First-principles data

Calculations on CoNi4Zn2Si8 (space group I-4m2, no. 119) with r2SCAN yield a density of 5.49 g/cm³, an energy above competing phases of 28 meV/atom, a cohesive energy of 4.60 eV/atom and a states at Fermi level of 0.27 per eV per atom. Calculations on FeCo4Si (space group P3m1) with r2SCAN yield a density of 8.05 g/cm³, an energy above competing phases of 60 meV/atom, a cohesive energy of 4.92 eV/atom and a states at Fermi level of 0.71 per eV per atom. With r2SCAN, we obtain for Hf4GaC2 (space group Cmcm) a density of 12.21 g/cm³, an energy above competing phases of 35 meV/atom, a cohesive energy of 7.10 eV/atom and a states at Fermi level of 0.41 per eV per atom. With r2SCAN+U, we obtain for α′-NaV2O5 a density of 3.49 g/cm³ and an energy above competing phases of -4 meV/atom. When NaV2O5 (α', Pmn21) is measured, the density is 3.42 g/cm³ (directly measured density). Calculations on CaAl2SiS6 (space group Cmce, no. 64) with PBEsol yield a density of 2.38 g/cm³ and an energy above competing phases of 25 meV/atom. Calculations on MnSb7 (space group R-3m, no. 166) with r2SCAN yield a density of 6.77 g/cm³, an energy above competing phases of 117 meV/atom, a cohesive energy of 2.56 eV/atom and a states at Fermi level of 0.34 per eV per atom. Calculations on Ca3Ta2O8 (space group I41/a) with r2SCAN yield a density of 5.93 g/cm³, an energy above competing phases of 25 meV/atom and a cohesive energy of 6.76 eV/atom. With r2SCAN, we obtain for GaZr2TaO8 (space group P-1, no. 2) a density of 7.09 g/cm³, an energy above competing phases of 65 meV/atom and a cohesive energy of 6.89 eV/atom. With r2SCAN+rVV10, we obtain for ordered BeSe0.5S0.5 (space group I-42d, no. 122) a density of 3.43 g/cm³, an energy above competing phases of 10 meV/atom and a cohesive energy of 4.47 eV/atom. With r2SCAN, we obtain for Mn4FeTe5 (space group R-3m, no. 166) a density of 6.28 g/cm³, an energy above competing phases of 100 meV/atom and a cohesive energy of 3.31 eV/atom. With r2SCAN+rVV10, we obtain for Mg3Sb2 (space group P213, no. 198) a density of 3.60 g/cm³ and an energy above competing phases of 64 meV/atom. Experiment gives Mg3Sb2 (α, P-3m1) a density of 4.088 g/cm³. Calculations on Os3GaAlSi3 (space group P-1, no. 2) with r2SCAN yield a density of 10.95 g/cm³, an energy above competing phases of 10 meV/atom and a cohesive energy of 6.05 eV/atom. Calculations on ternary skutterudite Co2Sn3Se3 with r2SCAN yield a density of 7.11 g/cm³, an energy above competing phases of 1 meV/atom and a cohesive energy of 3.67 eV/atom. With r2SCAN, we obtain for Tl2O (space group P-3m1, no. 164) a density of 9.81 g/cm³, an energy above competing phases of -92 meV/atom and a cohesive energy of 3.00 eV/atom. In experiments on Tl2O (R-3m), the cohesive energy is 2.69 eV per atom (heats of formation). In experiments on Tl2O (rhombohedral, R-3m), the density is 10.36 g/cm³. With r2SCAN, we obtain for B1 CaO a density of 3.38 g/cm³, an energy above competing phases of -965 meV/atom and a cohesive energy of 5.68 eV/atom. Experimentally, it has a density of 3.34 g/cm³ (cubic, 298 K) and a cohesive energy of 5.43 eV per atom. Calculations on ordered MgCd2GeTe1.5Se2.5 (space group P3m1, no. 156) with r2SCAN yield a density of 5.15 g/cm³, an energy above competing phases of 34 meV/atom and a cohesive energy of 2.89 eV/atom.